Simulation summary

Crystal, Space group, Case, Method, Remark, Result
scheelite-type calcium selenate, -, "neutral Se monovacancy, 24-atom cell", LDA, -, total magnetic moment per cell 2 μ_B; maximum atom-resolved spin moment 0.537 μ_B
Hf3TaW2N6, P-6, -, r2SCAN, -, N(E) within ~0.4 eV of E_F 0.165 states/eV per atom
Li6SbBi, R-3m, "Te substituting for Bi, under -0.5% of biaxial strain in the (0001) plane ({111} on the underlying cubic axes), 1 in 4", PBEsol, doubtful, substitutional energy -0.24 eV
(001)-oriented rock-salt yttrium nitride surface, -, 4.9 Å film, PBEsol, -, electron affinity 2.44 eV
HfTiSi4, F222, "Mo incorporated on the Hf sublattice, 1 in 6", PBEsol, -, N(E) within ~0.4 eV of E_F 0.303 states/eV per atom
germanium disulfide-II, -, "neutral S monovacancy, 30-atom cell, Ge-rich", PBEsol, -, energy of formation 0.80 eV
InAlBN3, Cm, "neutral In-on-Al antisite (site 1 of 2), 36-atom cell", PBEsol, -, calculated largest energy gap near the Fermi level 0.781 eV; calculated energy gap between occupied and unoccupied states 0.781 eV
MgCdZn2O4, Pm, -, PBEsol, doubtful, static dielectric constant ε_0 9.8